Computed values

r2SCAN + a Boltzmann size-effect model run on A15 Mo3Ge in Pm-3n, (110)-oriented single crystal, current direction [001], completely diffuse boundary scattering at the surfaces (remark: not checked against measurements; its bulk resistivity comes from a calculation that missed its lab check) finished: thin-film resistivity at 295 K (5 nm thick) = 24.4 μΩ cm, thin-film resistivity at 295 K (10 nm thick) = 19.7 μΩ cm, thin-film resistivity at 295 K (20 nm thick) = 17.3 μΩ cm
HSE06 run on B-tantalum pentoxide, silver incorporated on the tantalum sublattice (Ag_Ta) finished: distance from the Ag atom to its nearest neighbour, O (charge -3) = 2.04 Å, displacement of the Ag atom from the lattice site (charge -3) = 0.08 Å, distance from the Ag atom to its nearest neighbour, O (charge -4) = 2.20 Å, displacement of the Ag atom from the lattice site (charge -4) = 0.10 Å
rev-vdW-DF2 run on pristine α-Al2O3(0001), band of the C-H stretch of CH3 bonded to N (the 2nd highest in wavenumber of 3 such; 2 modes per cell) at the reacting site after the step SiMe3(NMe2) → SiMe3* + NMe2*, A_cell = 1.4 nm² (remark: such values missed their lab check in r2SCAN+rVV10; the product may have lower forms) finished: harmonic wavenumber (intensity-weighted mean) = 2844 cm-1
RPBE//r2SCAN+rVV10 run on hydroxylated (-111) facet of monoclinic HfO2 carrying 2.3 terminal OH per nm², 2.3 bridging OH per nm² and 2.3 H2O per nm², etch step *Hf + *OH + HF(g) → *Hf-F + H2O(g) (HF turning OH into H2O), A = 1.31 nm² per surface cell (remark: not checked against measurements; a better way to the gas may need less) finished: overall barrier (largest rise from any state to a later one, desorption included) = 0.38 eV
HSE06 on r2SCAN geometries run on amorphous InGaZnO4 (cooled at 3 K/ps), In atom (bonded to 6 O; 3.60 Å from the defect) at interstitial H (charge +1; as a hydroxyl; nearest metals Ga at 2.3 Å, Ga at 2.7 Å, In at 2.8 Å, Zn at 2.9 Å and In at 3.0 Å) (remark: such values missed their lab check, which had only other elements; a learned potential made the glass; includes a lasting rearrangement of the glass) finished: quadrupole coupling C_Q of ¹¹⁵In = 213 MHz
r2SCAN run on cation-codoped polar orthorhombic Hf0.5Zr0.5O2 containing La (6.25% of cation sites) and Ta (6.25% of cation sites), one Hf14Zr14La2Ta2O64 quasi-random supercell as a single-domain (001) film, equibiaxial strain of -2%, Voigt axes set with 1 on the long axis and 3 on the polarization vector counted from the fluorite structure (remark: not checked against measurements) finished: elastic constant C11 = 416 GPa, elastic constant C22 = 402 GPa, elastic constant C33 = 406 GPa, elastic constant C23 = 153 GPa, elastic constant C13 = 137 GPa, elastic constant C12 = 185 GPa
r2SCAN+rVV10 run on wurtzite GaN (0001) slab model (space group P63mc, 6 cation layers, no substrate), no adsorbates (remark: not checked against measurements) finished: mean bond length of N bound to 3 cations (at the polarization's negative face) = 1.87 Å, mean Bader charge of N bound to 3 cations (at the polarization's negative face) = -1.40 e
HSE06 run on β-gallium oxide in C2/m, gallium vacancy defect (Vac_Ga), charge -1, spin 1, on the Ga site with 4 O at a mean 1.84 Å, about C2h symmetry, nucleus: Ga with 6 O at 1.93 to 2.10 Å, 3.47 Å from the atom with the most spin, mean of 2 alike (remark: the isotropic part lacks core polarization) finished: principal ⁶⁹Ga hyperfine value (smallest in size) = -0.64 MHz, principal ⁶⁹Ga hyperfine value (middle in size) = -1.14 MHz, principal ⁶⁹Ga hyperfine value (largest in size) = -1.40 MHz
LDA run on beryllium-substituted zincblende AlN with a cation-site dopant fraction of 6.25% balanced by vacancies at 2.08% of the nitrogen positions, zero stress, one Al45Be3N47 special quasirandom structure (SQS) (remark: not checked against measurements) finished: energy relative to the wurtzite phase = 26.1 meV per formula unit
r2SCAN run on a-In-Ga-O (cation ratio In:Ga = 1:2), nearest metal to an H on metal at interstitial H (charge -1) (remark: such values missed their lab check, which had only other elements; a learned potential made the glass; some sites include a lasting rearrangement of the glass; most sites probably have a lower form) finished: size of the quadrupole coupling C_Q of ¹¹⁵In (mean over 4 sites where that is In) = 260 MHz, size of the quadrupole coupling C_Q of ¹¹⁵In (lowest of 4 sites where that is In) = 205 MHz, size of the quadrupole coupling C_Q of ¹¹⁵In (highest of 4 sites where that is In) = 368 MHz, scatter (1σ) of the size of the quadrupole coupling C_Q of ¹¹⁵In (over 4 sites where that is In) = 75 MHz
B2GP-PLYP-D3(BJ)//ωB97X-D3(BJ) run on vapor-phase elimination of atomic H from C2H5 to give C2H4, parent molecule: ethyl radical (remark: not checked against measurements) finished: bond dissociation energy at 0 K = 1.52 eV
transition-state theory on rev-vdW-DF2//r2SCAN+rVV10 run on fluorinated monoclinic ZrO2(-111), with 18.0 F per nm², ligand transfer F* + Hacac → acac* + HF, which hands acac to a top Zr atom (originally bonded to 5 F and 3 O), 1.33 nm² cell (remark: r2SCAN+rVV10 missed its lab check on barriers; the barrier may be largely the molecule's release from another site; the products lie above the transition state; the starting site has a lower form; the surface is metastable, as it has a lower form) finished: log10 of the rate of crossing the barrier in s⁻¹ (from the gas at 1 Torr, per free site, 150 °C) = -2.4, log10 of the rate of crossing the barrier in s⁻¹ (from the gas at 1 Torr, per free site, 250 °C) = -2.1, log10 of the rate of crossing the barrier in s⁻¹ (from the gas at 1 Torr, per free site, 350 °C) = -1.9, log10 of the rate constant of crossing the barrier in s⁻¹ (from the adsorbed state, 150 °C) = -0.5, log10 of the rate constant of crossing the barrier in s⁻¹ (from the adsorbed state, 250 °C) = 1.9, log10 of the rate constant of crossing the barrier in s⁻¹ (from the adsorbed state, 350 °C) = 3.6